First-principles data

Task: estimate the r²SCAN result for wurtzite-type ZnS with magnesium substituted on 16.7% of the cation sites (relaxed lattice parameters and positions (zero stress), one Zn40Mg8S48 SQS, no configurational averaging) (remark: not checked against measurements).
Answer: kt^2 0.6 %

Task: estimate the LDA result for ZnO (wurtzite), Na content 16.7% and B content 16.7% of cation sites (relaxed lattice parameters and positions (zero stress), one Zn32Na8B8O48 SQS, no configurational averaging) (remark: not checked against measurements).
Answer: kt^2 10.9 %

Task: estimate the r²SCAN result for anion-substituted WZ GaN ([P] = 2.08% of anions) (unstrained Ga48PN47 supercell) (remark: not checked against measurements).
Answer: kt^2 1.2 %

Q: What does r²SCAN+rVV10 give for wurtzite-type ZnO with cadmium substituted on 25% of the cation sites ((0001) film, εxx = εyy = 0%, single SQS cell (Zn36Cd12O48)) (remark: not checked against measurements)?
A: The kt^2 is 10.9 %.

Q: What does r²SCAN+rVV10 give for GaN (wurtzite), Mg content 16.7% and Ti content 16.7% of cation sites ((0001) film, εxx = εyy = +2%, single SQS cell (Ga32Mg8Ti8N48)) (remark: not checked against measurements)?
A: The kt^2 is 8.5 %.

Q: What does LDA give for wurtzite-type Zn0.67Mg0.33O with strontium substituted on 16.7% of the cation sites (relaxed lattice parameters and positions (zero stress), one Zn24Mg16Sr8O48 SQS, no configurational averaging) (remark: not checked against measurements)?
A: The kt^2 is 14.1 %.

Task: estimate the PBEsol result for wurtzite-type ZnS with magnesium substituted on 41.7% of the cation sites (relaxed lattice parameters and positions (zero stress), one Zn28Mg20S48 SQS, no configurational averaging) (remark: not checked against measurements).
Answer: kt^2 1.8 %

Q: What does r²SCAN+rVV10 give for GaN (wurtzite), Sr content 25% and Si content 25% of cation sites (relaxed lattice parameters and positions (zero stress), one Ga24Sr12Si12N48 SQS, no configurational averaging) (remark: not checked against measurements; functionals disagree widely)?
A: The kt^2 is 0.4 %.

Q: What does PBEsol give for Zn0.67Mg0.33O (wurtzite), Sc content 12.5% of cation sites, compensating cation vacancies 6.25% of cation sites (relaxed lattice parameters and positions (zero stress), one Zn23Mg16Sc6O48 SQS, no configurational averaging) (remark: not checked against measurements; functionals disagree widely)?
A: The kt^2 is 33.4 %.